First-principles data

LiSr4In3 (R-3m), (0001) surface by r²SCAN+rVV10 → vacuum work function 2.55 eV
A15 Zr$_3$Sn(111) slab by r²SCAN → vacuum work function 3.58 eV
orthorhombic Ba4 Hg1 O1 (Cmcm) by r²SCAN → lowest plasma energy ħω_p over all polarisations 1.51 eV, ratio of the second-largest to the largest principal plasma energy 0.90, fraction of incident solar radiation absorbed by a flat surface 49 %, visible light transmittance of a film 10 nm thick 60 %, plasmonic figure of merit −ε′/ε″ at 633 nm 0.55, R at 633 nm 51 %
NdScCl3 (C2/m) by r²SCAN+rVV10 → volumetric mass density 3.84 g/cm^3, energy above the lowest-energy combination of other phases 64 meV per atom
monoclinic Li6 Pb3 Tl1 (P2$_1$/m) by G0W0@r²SCAN → G0W0 electron lifetime at 2 eV 7.5 fs, electron IMFP at 2 eV (G0W0) 4.9 nm, electron IMFP at 5 eV (G0W0) 1.1 nm, inelastic lifetime τ of 2 eV holes in the G0W0 approximation 4.7 fs, G0W0 hole inelastic mean free path at 2 eV 2.0 nm
Gd2Ni2Cl (P63/mmc), temperature: 300 by r²SCAN+rVV10 (remark: without scattering by electrons or spins; metallic, and in good metals electrons carry most of the heat; the lattice part leaves out scattering by electrons, so may be too high) → κ$_L$ along the highest-κ direction at 300 K (r2SCAN, BTE) 2.15 W/mK, isotopically pure average lattice thermal conductivity at 300 K (r2SCAN, BTE) 1.65 W/mK, lattice thermal conductivity κ$_a$ at 300 K from r2SCAN BTE calculations 2.15 W/mK, κ$_{lat}$,b (300 K, BTE, r2SCAN) 2.15 W/mK, κ$_L$ along c at 300 K (r2SCAN-BTE) 0.60 W/mK
monoclinic Nb6 O16 Sr1 (Cm) by r²SCANh → ε$_∞$ 4.85, lowest optical phonon frequency at Γ 64 cm^-1, frequency of the highest optical mode at the Γ point (LO–TO splitting included) 958 cm^-1
trigonal Pd2 Se3 Tl1 (P$\bar{3}$m1) by r²SCAN → lattice thermal conductivity κ$_a$ at 300 K from r2SCAN BTE calculations 1.98 W/mK, κ$_{lat}$,b (300 K, BTE, r2SCAN) 1.98 W/mK, κ$_L$ along c at 300 K (r2SCAN-BTE) 0.36 W/mK, MFP below which phonons contribute 50% of κ$_{lat}$ at 300 K (r²SCAN, BTE) 18.5 nm, isotopically pure average lattice thermal conductivity at 300 K (r2SCAN, BTE) 1.49 W/mK, r2SCAN BTE 4ph share of heat-carrying phonon scattering at T = 300 K 14.8 %
tetragonal Cu1 In3 P2 Se2(001) slab (P$\bar{4}$m2) by r²SCAN (remark: may be polar) → surface energy σ 0.91 J/m2
rhombohedral Ge1 Sc2 Te1(10$\bar{1}$7) slab (R$\bar{3}$m) by r²SCAN+rVV10 → vacuum work function 4.51 eV
tetragonal Ga5 Ta2 (P4/mbm) by r²SCAN → formation energy from the elements -0.22 eV per atom
tetragonal Cu2 Ge2 Tm1 (I4/mmm) by r²SCAN → electron-phonon resistivity at 300 K 13.6 uOhm cm
monoclinic Mg7 Zn2 (C2/m), spin polarization neglected by r²SCAN → atomic volume 20.3 Å³/atom
orthorhombic In3 Mg1 Sc4 (Pmma) by r²SCAN+rVV10 → largest atom-resolved magnetic moment 0.27 Bohr magnetons, saturation magnetisation μ_0M_s 0.00 T, magnitude of the spin polarisation P at the Fermi energy 0.00 %, energy gain of the FM state over the most stable alternative spin configuration -7 meV per magnetic atom
InGa7As8 (F-43m) by r²SCAN → volumetric mass density 5.32 g/cm^3, energy above the lowest-energy combination of other phases 14 meV per atom, cohesive energy 3.26 eV per atom
tetragonal Cd1 Ge2 P4 Zn1 (I$\bar{4}$) by G0W0@r²SCAN → G0W0 Fermi surface complexity factor for electrons 2.5, G0W0 electron effective mass along the lightest direction 0.25 m_e, G0W0 electron effective mass along the heaviest direction 0.28 m_e, assured electron complexity factor (G0W0) 0.9, assured conduction-band density of states effective mass in the G0W0 approximation 0.15 m_e
hexagonal Cd3 Tb1 (P6$_3$/mmc) by PBEsol → logarithmic average phonon frequency ω$_{log}$ 8.2 meV, London penetration depth λ$_L$ in the clean limit 55 nm, clean-limit coherence length 2989 nm, product λ⟨ω²⟩ of EPC constant and mean square phonon frequency 42 meV²
hexagonal C1 Pb1 Ti2 (P6$_3$/mmc) by Eliashberg theory (on r²SCAN's linear response, with PBEsol's spin-orbit correction) → electron–phonon coupling constant times mean square phonon energy (r2SCAN, including any spin–orbit correction) 482 meV², logarithmic moment ω$_{log}$ of the Eliashberg spectral function at the r2SCAN level, after any spin-orbit correction 25.5 meV
tetragonal B2 Co2 Y1(116) slab (I4/mmm), spin polarization neglected by r²SCAN → surface energy σ 2.31 J/m2
Zr4AlN2 (Cmcm) by r²SCAN → electron-phonon resistivity at 300 K 41.4 uOhm cm
rhombohedral Cd1 In4 S1 Sb4 (R3m) by r²SCAN+rVV10, quasi-harmonic to first order → r²SCAN mean coefficient of linear thermal expansion (CLTE) between 300 and 1000 K 6.0 ×10⁻⁶ K⁻¹, (∂P/∂T)_V at 300 K (r2SCAN) 0.79 MPa/K, r2SCAN Grüneisen parameter γ at 300 K 0.65, mean linear thermal expansion coefficient at 300 K from r2SCAN 5.7 ×10⁻⁶ K⁻¹, coefficient of thermal expansion α$_a$ in the a direction at 300 K calculated with r2SCAN 6.2 ×10⁻⁶ K⁻¹, coefficient of thermal expansion α$_b$ in the b direction at 300 K calculated with r2SCAN 6.2 ×10⁻⁶ K⁻¹
RbMoSbO6 (Ima2) by AMSET without the carriers' screening of phonons (r²SCAN's bands fitted to HSE06's, with spin-orbit coupling) → electron mobility at 600 K (AMSET) 0.0 cm² V⁻¹ s⁻¹, maximum n-type power factor at 600 K (AMSET) 0.9 μW/(cm K²), S (AMSET, n$_e$ = 10¹⁹ cm⁻³, T = 600 K) -561 uV/K, peak n-type ZT at 600 K with an assumed lattice thermal conductivity 0.05, μ$_e$ (AMSET, 600 K, second-best axis) 0.0 cm² V⁻¹ s⁻¹, electron POP scattering rate at 600 K (undoped crystal) 1051.7 per ps
orthorhombic Au2 Ba1 Se4 Si1 (C222$_1$), carriers: electrons by HSE06 → HSE06 electron effective mass along the lightest direction 0.27 m_e, effective mass m* of electrons along the axis of largest mass from the HSE06 hybrid functional 0.49 m_e, assured electron DOS mass m$_{de}$ calculated with the HSE06 hybrid functional 0.32 m_e, HSE06 Fermi surface complexity factor for electrons 1, assured N$_v$*K* for electrons (HSE06) 1, minimum vertical separation between the two lowest conduction bands near the CBM (HSE06) 0.91 eV
ZnIn2Se4 (I-4) by strained cells' stresses (r²SCAN+rVV10) → longitudinal elastic constant supplied to AMSET 65 GPa